## orthorhombic TlCaBr$_{3}$ (Pnma)
HSE06 with spin-orbit coupling results
offset of the smallest direct gap above the band gap from the HSE06 hybrid functional with spin-orbit interaction: 0.02 eV

## tetragonal BiOI
HSE06 with spin-orbit coupling results
offset of the smallest direct gap above the band gap from the HSE06 hybrid functional with spin-orbit interaction: 0.09 eV

## orthorhombic TlSrBr$_{3}$ (Pnma)
HSE06 with spin-orbit coupling results
offset of the smallest direct gap above the band gap from the HSE06 hybrid functional with spin-orbit interaction: 0.02 eV

## monoclinic Cu$_{2}$PdCl$_{4}$ (P2$_{1}$/c)
HSE06 with spin-orbit coupling results
offset of the smallest direct gap above the band gap from the HSE06 hybrid functional with spin-orbit interaction: 0.25 eV